Compound & System & Theory & Remark & Mean energy of the majority-spin Mn d level in the valence band above the valence band edge [eV] & Bottom of the majority-spin Mn d level in the valence band (above the valence band edge) [eV] & top of the majority-spin Mn d level in the valence band above the valence band edge [eV] & Filling of the majority-spin Mn d level in the valence band [%] & Share on Mn of the majority-spin Mn d level in the valence band [%] \\
\hline
Mn-doped SiGe (F-43m, 6.25% of Si sites substituted, 1.5×10²¹ cm⁻³) & chemically ordered alloy, periodic neutral impurities, r2SCAN lattice of the undoped host, spin-orbit coupling neglected & r²SCAN & not checked against measurements; its carriers are neither clearly free nor bound; the valence band edge is ill-defined & -0.12 & -0.28 & 0.09 & 73 & 28 \\